Calculated properties

With r²SCAN+rVV10, we obtain for GeSi2 (space group Pbam) a magnetic moment per atom of 0.0 μB per atom.